Relaxed structures from a DFT study of these cases:
- cleavage on the (100) plane of Cu3Pt (Pm-3m); L12 structure
- the (100) surface of Cu3Pt (Pm-3m); L12 structure, cut between atomic planes 1.84 Å apart, with Cu and Pt outermost on one side and Cu on the other

They can include metastable forms, forms that only their symmetry keeps from distorting, and reference structures, such as a clean host or a free molecule. Many lattices were held, and may come from another functional. Learned potentials proposed many of the starting structures, and made any amorphous part.

The crystal (Cu3Pt), relaxed in r2SCAN with the lattice free:
{"group": "Pm-3m", "cell": {"a": 3.682}, "sites": [["Cu", "3c", 0, 0.5, 0.5], ["Pt", "1a", 0, 0, 0]]}

A slab (15 Cu and 5 Pt atoms), relaxed in r2SCAN with the first 6 atoms held:
20
Lattice="3.6817 0 0 0 3.6817 0 0 0 30.9" pbc="T T F"
Cu 1.841 0 13.613
Cu 0 1.841 13.613
Pt 0 0 15.454
Cu 1.841 1.841 15.454
Cu 1.841 0 17.295
Cu 0 1.841 17.295
Cu 0 1.841 6.469
Pt 0 0 8.101
Cu 1.841 1.841 8.114
Cu 1.841 0 9.93
Cu 0 1.841 9.93
Pt 0 0 11.767
Cu 1.841 1.841 11.777
Pt 0 0 19.142
Cu 1.841 1.841 19.132
Cu 1.841 0 20.978
Cu 0 1.841 20.978
Pt 0 0 22.808
Cu 1.841 1.841 22.794
Cu 1.841 0 24.44

A slab (15 Cu and 5 Pt atoms), relaxed in r2SCAN with the first 4 atoms held:
20
Lattice="3.6817 0 0 0 3.6817 0 0 0 29.1" pbc="T T F"
Cu 1.841 0 13.613
Cu 0 1.841 13.613
Pt 0 0 15.454
Cu 1.841 1.841 15.454
Cu 1.841 0 6.299
Cu 0 1.841 6.299
Pt 0 0 8.071
Cu 1.841 1.841 8.079
Cu 1.841 0 9.927
Cu 0 1.841 9.927
Pt 0 0 11.763
Cu 1.841 1.841 11.771
Cu 1.841 0 17.301
Cu 0 1.841 17.301
Pt 0 0 19.14
Cu 1.841 1.841 19.14
Cu 1.841 0 20.995
Cu 0 1.841 20.995
Pt 0 0 22.804
Cu 1.841 1.841 22.784

The crystal (Cu3Pt), relaxed in PBEsol with the lattice free:
{"group": "Pm-3m", "cell": {"a": 3.666}, "sites": [["Cu", "3c", 0, 0.5, 0.5], ["Pt", "1a", 0, 0, 0]]}

The crystal (Cu3Pt), relaxed in RPBE with the lattice free:
{"group": "Pm-3m", "cell": {"a": 3.764}, "sites": [["Cu", "3c", 0, 0.5, 0.5], ["Pt", "1a", 0, 0, 0]]}
